Simulation summary

Zn₃MgTe₄ [I4̄2m, no. 121]
functional: Boltzmann equation in r²SCAN
r2SCAN BTE coherent share of κ_lat at 300 K: 1.00 %
lattice thermal conductivity anisotropy ratio κ_max/κ_min at 300 K (BTE, r2SCAN): 1.06
lattice thermal conductivity along the least conductive direction at 300 K (BTE, r2SCAN): 11.96 W m⁻¹ K⁻¹
average relative linewidth ⟨Γ/ω⟩ at 300 K from the r2SCAN phonon Boltzmann equation: 1.00 %
average lattice thermal conductivity at 300 K from the Boltzmann transport equation with r2SCAN: 12.45 W m⁻¹ K⁻¹

YIn(BO3)2 [R-3]
functional: r2SCAN meta-GGA
Debye-averaged speed of sound: 4.11 km/s
longitudinal sound velocity along the fastest direction: 8.18 km/s
minimum acoustic velocity v_min over all propagation directions: 3.10 km/s
longitudinal acoustic impedance of the polycrystalline aggregate: 34.5 MRayl
amorphous limit of the lattice thermal conductivity at 300 K from the Cahill model: 1.29 W m⁻¹ K⁻¹

tetragonal LuLiF₄
functional: r²SCAN0
magnetization M: 0.00 μB per atom

monoclinic ScOF [P21/c]
functional: DD-r²SCANH
calculated band gap: 7.87 eV

Rh2Sn3S3 [R-3]
functional: phonons at Γ and the response to a field (r²SCAN)
static dielectric constant ε_s (AMSET input): 20.6
effective polar phonon energy: 24 meV

Fe₁₂Mn₁₇ [I4̄3m, no. 217]
functional: r2SCAN meta-GGA
formation enthalpy: 0.11 eV/atom

Rb5GdMo4O16 [P2/m]
functional: r²SCAN+U
cell volume per atom: 18.0 Å³ per atom

MgSiAsP [I2₁2₁2₁, no. 24]
functional: r²SCANh
remark: without LO-TO splitting
maximum zone-center phonon frequency (no LO-TO splitting): 473 cm^-1

La₄N₃F [Pm3̄m, no. 221], spin-orbit: if heavy
functional: r2SCAN meta-GGA
lowest principal value of ρ_e-ph at 300 K from r2SCAN with any correction for spin-orbit interaction: 39.57 uOhm cm
ratio of worst-direction to best-direction resistivity in r2SCAN, after any SOC correction: 1.00
electrical resistivity due to phonon scattering at 77 K in the Ziman approximation, using r2SCAN with any correction for spin-orbit interaction: 4.50 uOhm cm
temperature coefficient of the phonon-limited resistivity at 300 K (r2SCAN, with any spin-orbit correction): 0.387 % per K
electron Drude lifetime τ_D at T = 300 K from r2SCAN, with spin–orbit correction if any: 6.2 fs
unscreened free-carrier plasma energy (r2SCAN meta-GGA, any SOC correction included): 4.46 eV

Cu2CdSiTe2Se2 [Fmm2]
functional: Boltzmann equation in r²SCAN+rVV10
r2SCAN BTE coherent share of κ_lat at 300 K: 3.00 %
lattice thermal conductivity anisotropy ratio κ_max/κ_min at 300 K (BTE, r2SCAN): 1.23
lattice thermal conductivity along the least conductive direction at 300 K (BTE, r2SCAN): 2.79 W m⁻¹ K⁻¹
average relative linewidth ⟨Γ/ω⟩ at 300 K from the r2SCAN phonon Boltzmann equation: 2.80 %
average κ_lat (r2SCAN+vdW, 300 K): 3.19 W m⁻¹ K⁻¹

Ta2Co6B [Fm-3m]
functional: r2SCAN meta-GGA
shear modulus μ: 118 GPa
elastic modulus (E): 304 GPa

AgMg2AlTe4 [I-42m]
functional: r²SCANh
cell volume per atom: 32.1 Å³ per atom

SbP₂O₇ [P2₁/c, no. 14]
functional: r2SCAN meta-GGA
high-frequency dielectric constant: 2.95
frequency of the lowest-lying optic mode at the zone centre: 33 cm^-1
highest phonon frequency at Γ with the non-analytical term correction: 1285 cm^-1
wavenumber of the lowest infrared-active vibration: 85 cm^-1
static birefringence Δn(0): 0.368

MoTaCa₂O₆ [P2₁/m, no. 11], start: r²SCAN
functional: G0W0 from r²SCAN
E_g (G0W0/r2SCAN): 1.97 eV
smallest same-spin direct gap from G0W0 on top of r²SCAN: 2.10 eV
spin splitting of the conduction band edge (r2SCAN+G0W0): 0.00 eV
quasiparticle spin splitting of the VB edge in r²SCAN-based G_0W_0: 0.00 eV

CuGePS [R3m, no. 160]
functional: r2SCAN meta-GGA
bulk modulus B_0: 87 GPa

Be₂Ac₂O₅ [C2/c, no. 15], (100) slab
functional: r2SCAN meta-GGA
surface formation energy: 1.11 J/m^2